First-principles data

| Formula | Symmetry | System | Theory | Remark | Result |
|---|---|---|---|---|---|
| hafnium tungsten oxide HfWO$_{4}$ | I4$_{1}$md, #109 | (110) surface, 7.2 Å thick film | PBEsol | - | electron affinity 4.14 eV |
| cadmium mercury zinc selenide CdHgZnSe$_{3}$ | P3m1, #156 | substitutional Cu on the Zn site (site 1 of 2), 1-in-6 replacement | SOGGA | doubtful: the moment doesn't fit the electron count, so bands are partly filled on this k-mesh | net spin moment of the cell 0.594 μB; largest spin moment on one atom 0.146 μB |
| calcium nickel aluminum silicide Ca$_{2}$Ni$_{4}$AlSi$_{3}$ | C222, #21 | substitutional Pb on the Si site (4-fold site), 1-in-9 replacement | OFR2 | doubtful: it includes the strain energy of another functional's geometry | substitution energy 1.42 eV |
| Cu-Sn compound CuSn$_{2}$ | Fm$\bar{3}$m, #225 | (111) surface, 7.4 Å thick film | OFR2 | doubtful: it includes the strain energy of another functional's geometry | surface energy 0.50 J/m2 |
| Ni$_{5}$SiSe$_{2}$ | I4/mmm, #139 | 2D form, thickness 1 layer | LDA | - | work function 4.83 eV |
| ordered Ge$_{2.5}$Si$_{4.5}$C | Pm, #6 | substitutional In on the Si site (site 4 of 9), 1-in-18 replacement | PBEsol | - | substitution energy 1.21 eV |
| VTa$_{5}$CN$_{5}$ | P3m1, #156 | substitutional Sn on the vanadium site, 1-in-4 replacement | PBEsol | - | density of states within about 0.4 eV of the Fermi level 0.339 states/eV per atom |
| lithium magnesium cobalt nitride Li$_{2}$MgCoN$_{2}$ | R3m, #160 | - | PBEsol | not the ground state; doubtful: it relaxed to a cell whose proportions differ from the given one's by over 8% | volume 9.3 Å³/atom |